DFT results

Li12O11SSc4 (space group Amm2), with the lattice vectors of Li12Mn4SO11 by B3LYP (remark: doubtful: the step to a band edge, which was taken from another method's bands, may not hold here) => computed direct band gap 1.609 eV
CdSTe3Zn3 (space group Pm), (001) plane strained biaxially by +1% by GGA-PBE => longest Te bond length in the first coordination shell 2.867 angstrom, relative change in the (001) interplanar spacing -0.899 %
Co2IrRu (space group C2/m), uniaxial strain ∥ [010]: +1.6%, transverse dimensions constant by LDA => mean density of states in a window of roughly ±0.2 eV centred on E_F 1.499 states/eV per atom, average Fermi velocity 3.225 10⁵ m/s, spin polarisation near the Fermi level -8.85 %, largest local magnetic moment (spin contribution) 1.317 μB
Mn2HgSn2 (space group Cmce) by GGA-PBE => lattice constant a 5.815 angstrom, b lattice parameter 20.10 angstrom, c lattice constant 6.641 angstrom
CdH4MgO4, atomically thin sheet, under an in-plane biaxial strain of +1% by GGA-PBE (remark: doubtful) => hole conductivity effective mass (directional harmonic mean) 1.174 mₑ
AlB3As4 (space group Imm2) by r2SCAN+D3(BJ) => volume 20 A^3/atom
B2C3Hf2Ti3 (space group Cm), (010) plane strained biaxially by -1% by LDA => mean density of states in a window of roughly ±0.2 eV centred on E_F 0.302 states/eV per atom
BeSeTeZn (space group P3m1), (0001) plane strained biaxially by -1.5% by GGA-PBEsol => hole conductivity effective mass (directional harmonic mean) 0.287 mₑ, E_strain 4.393 meV/atom, half-trace of the in-plane stress tensor (compression negative) -1.957 GPa
Sn2Ge3SiN8 (space group Cm), +1.5% biaxial strain in the (001) plane, other dimensions held by vdW-DF-cx => computed energy gap 0.9 eV
Ba2FeI6 (space group Fm-3m) by LDA (remark: doubtful) => E_f -1.5 eV atom⁻¹
CuInPt2 (space group P4/mmm) by GGA-PBEsol => volume 15 A^3/atom
GeN8Si5 (space group Pm), +1% uniaxial deformation along [010] by GGA-PBE => E_strain 1.591 meV/atom, axial stress under uniaxial loading (tensile positive) 4.537 GPa